Simulation summary

## a free-standing (111) film of 5 cation layers cut from polar orthorhombic (Pca21) Hf0.5Zr0.5O2, polar axis c, Hf and Zr in alternate planes, with 2 × (F⁻ added on the positive face and O replaced by F on the negative face) per 45 Å² cell
r²SCAN on r²SCAN+rVV10 geometries results
remark: not checked against measurements; it may have no barrier to the lower form; only metastable
vacuum level at the polarization's positive face minus that at its negative face: 0.12 eV

## a free-standing (001) film of 6 cation layers cut from polar orthorhombic (Pca21) HfO2, polar axis c, with 1 NH3 taken up on each face per 26 Å² cell, faces named by its polarization as cut
LDA on r²SCAN+rVV10 geometries results
remark: not checked against measurements; the film left that phase as it relaxed, and what it became depends on the search; sensitive to the arrangement of H
vacuum level at the polarization's positive face minus that at its negative face: 0.00 eV

## a free-standing (001) film of 8 cation layers cut from polar orthorhombic (Pca21) ZrO2, polar axis c, with 2 H2O taken up on each face per 27 Å² cell, faces named by its polarization as cut
r²SCAN+rVV10 results
remark: not checked against measurements; the film left that phase as it relaxed, and what it became depends on the search; sensitive to the arrangement of H
vacuum level at the polarization's positive face minus that at its negative face: -0.67 eV